Computed values

Crystal; Symmetry; Method; Bulk modulus K [GPa]
NaMg5Ni2O8; C2/m; r²SCAN+U; 166